Calculated properties

Within r2SCAN+rVV10, the reaction SiHCl3(g) → SiCl3* + H* (dissociative adsorption; SiCl3 goes to the C atom and H to the Si atom) at an atom of a step's edge and a top atom bonded to it (bare Si and bare C) on otherwise H-covered 4H-SiC(000-1) with bilayer steps (2.62 nm² cell) is found to have a Si-C distance at the transition state (a bond that the reaction forms) of 2.63 Å, a H-Si distance at the transition state (a bond that the reaction forms) of 2.66 Å, a Si-H distance at the transition state (a bond that the reaction breaks) of 1.47 Å and a lower bound on the transition state's imaginary frequency of 84 cm-1.